Calculated properties

- CaAl2Te4 (space group I422, no. 97), (100) face, 16.0 Å slab: mTASK valence band maximum below the vacuum level 6.0 eV